DFT results

DFT-LDA predicts that B$_3$Pd$_7$ [P6$_3$mc] has a density of electronic states g(E) within roughly 0.4 eV on either side of the Fermi level of 0.345 states/eV per atom.
AM05 gives BiPPd$_4$ [Cm] a density of electronic states g(E) within roughly 0.4 eV on either side of the Fermi level of 0.384 states/eV per atom.
DFT (r2SCAN) gives tantalum-site niobium (site 1 of 4) in Ta$_{15}$W [Pm$\bar{3}$m] (1 out of 30) a density of electronic states g(E) within roughly 0.4 eV on either side of the Fermi level of 1.203 states/eV per atom.
vdW-DF2 gives AlC$_2$Ta$_3$ MAX phase a density of electronic states g(E) within roughly 0.4 eV on either side of the Fermi level of 0.201 states/eV per atom.